Simulation summary

Within r2SCAN linear response, Fe3SiZr2 in #194 (transition: Curie) is found to have a mean-field Curie temperature by linear response of 1106 K, a Curie-Weiss temperature by linear response of 1106 K, a magnon bandwidth by linear response of 629 meV and a spin-wave stiffness by linear response of 695 meV Å².